Simulation summary

compound & space group & functional & result \\
\hline
thallium barium iodide (Tl$_{2}$Ba$_{3}$I$_{8}$) & C2/m & r²SCAN+rVV10 & Tl–I nearest-neighbor distance 3.32 Å; Ba–I nearest-neighbor distance 3.40 Å \\
monoclinic CeAg₂NaCl₆ & P2₁/c, No. 14 & r²SCAN+U & Ag–Cl nearest-neighbor distance 2.58 Å; Na–Cl nearest-neighbor distance 2.72 Å; Ce–Cl nearest-neighbor distance 2.75 Å \\